{"formula": "NbW3", "sg": "Immm", "case": "at 4 GPa", "xc": "HISS", "volume [Å³/atom]": 16}
{"formula": "antiperovskite Sr3SnO", "sg": "Pm-3m, #221", "xc": "PBEsol", "shear modulus (Hill average) [GPa]": 39.28, "Young's modulus (Hill average) [GPa]": 92.98, "elastic constant C11 [GPa]": 97.44, "elastic constant C12 [GPa]": 24.77, "elastic constant C44 [GPa]": 41.37, "Poisson's ratio (Hill average)": 0.184}
{"formula": "CaSc2Te3", "sg": "P-3m1, #164", "case": "lattice fixed to that of CaY2Te3", "xc": "HSE06", "density of states within about 0.2 eV of the Fermi level [states/eV per atom]": 0.365}
{"formula": "ReCrB2", "sg": "Amm2, #38", "xc": "r2SCAN+rVV10", "volume [Å³/atom]": 9}
{"formula": "Cu2CdTiS2Se2", "sg": "C2, #5", "xc": "r²SCAN", "mean electron effective mass [m_e]": 0.87}
{"formula": "NbRuSi", "sg": "P-6m2, #187", "xc": "r²SCAN", "volume [Å³/atom]": 15}
{"formula": "AgCd2GaSe4", "sg": "I-4", "xc": "HLE17", "hole mass (harmonic mean over directions) [m_e]": 0.353}
{"formula": "Mg2NiAu", "sg": "Fm-3m, #225", "xc": "r²SCAN", "volume [Å³/atom]": 16}
{"formula": "CsCaP", "sg": "P4/nmm", "case": "at 4 GPa", "xc": "PBEsol", "computed band gap [eV]": 1.3}
{"formula": "Ta2Nb7", "sg": "C2/m, #12", "xc": "HSE12s", "computed band gap [eV]": 0.0}
{"formula": "ordered Ga0.25Al0.75P0.75As0.25", "sg": "Pm, #6", "xc": "HSE06", "remark": "doubtful: it includes the strain energy of another functional's geometry", "formation energy [eV/atom]": -0.6}
{"formula": "TlInH2S2", "sg": "P-1", "xc": "HSE06+D3(BJ)", "computed band gap [eV]": 2.1}